{"compound": "GdBiSc2O6", "space_group": "Pmn21", "method": "r2SCAN", "remark": "the magnetic order is undecided", "magnetization M [Bohr magnetons per atom]": 0.70}